Formula  Symmetry  Method  Calculated band gap [eV]
Na2Se  P63/mmc  GGA-PBEsol  1.02